Calculated properties

## HfSiO4 (space group Fmmm)
DFT-r2SCAN results
remark: doubtful
hole mass (harmonic mean over directions): 1.774 m_e

## AlB<sub>5</sub>O (space group C2/m)
SCAN results
hole mass (harmonic mean over directions): 0.361 m_e